1. manganese(II) chloride [C2/m], +4.5% [010]/[100] shear strain: rev-vdW-DF2 net moment 0.00 μB per atom
2. α-zirconium [P6_3/mmc]: DFT-r2SCAN (remark: doubtful: it includes the strain energy of another functional's geometry) energy relative to the bcc structure -129.6 meV/atom